First-principles data

r²SCAN+rVV10 predicts that RbAgS₂ (No. 127) has a net magnetization of 0.0 μ_B/atom.

r2SCAN meta-GGA gives K₂CoH₇ (No. 102) a volume per atom of 13 A^3/atom.

r²SCAN+U predicts that MgCoO₂ (No. 227) has a formation energy of -2.1 eV atom⁻¹.

r²SCAN+rVV10 predicts that Sr₃Pb₄Te₇ (No. 146) has a ρ of 6.62 g cm⁻³, an energy above the convex hull of competing phases of 18 meV atom⁻¹ and a cohesive energy per atom of 3.69 eV atom⁻¹.

r2SCAN meta-GGA gives BaZn₂ (No. 74) a B0 of 32 GPa.

r²SCAN+U gives BaCeYb₂O₅ (No. 36) (remark: the magnetic order is undecided) a maximum on-site magnetic moment of 0.91 Bohr magnetons, a μ_0M_s of 0.00 T and an absolute value of the spin polarization at EF of 100 %.

DFT (PBE) predicts that HfTa2B4 (Immm) has a formation energy of -0.9 eV atom⁻¹.

DD-r²SCANH with spin-orbit coupling gives Na₂CdO₂ (No. 15) a DD-r2SCANH minimum direct gap minus fundamental gap of 0.02 eV.

r2SCAN meta-GGA predicts that Pt₂Al (No. 189) has a net magnetization of 0.0 μ_B/atom.

HSE06 hybrid DFT predicts that vacancy-ordered double perovskite Rb2TiCl6 (Fm-3m) has a calculated direct band gap of 3.47 eV.

DFT (PBE) predicts that Mn₄Rh₄C (No. 123) has a volume per atom of 13 A^3/atom.

HSE06 hybrid DFT gives Cs₃(OH)₃·2H₂O (No. 6) a calculated band gap of 5.7 eV.

r²SCAN+rVV10 gives K₃LaTe₆ (No. 167) a ρ of 4.34 g cm⁻³ and a cohesive energy per atom of 3.21 eV atom⁻¹.

r2SCAN meta-GGA predicts that PaBeGe (No. 194) has a volume per atom of 18 A^3/atom.

PBE0 gives LiSrF₃ (No. 167) a calculated direct band gap of 10.47 eV, a ρ of 4.33 g cm⁻³ and an energy above the convex hull of competing phases of 58 meV atom⁻¹.

r²SCAN+rVV10 predicts that Cs2LiAuCl6 (I4/mmm) has a volume per atom of 28 A^3/atom.